DFT results

Compound  Symmetry  Case  Theory  Near-Fermi-level density of states (DOS, window half-width ≈ 0.2 eV) [states/eV per atom]
Ti2CO (10-10) surface  R-3m, No. 166  4.3 Å thin film  PBEsol  0.706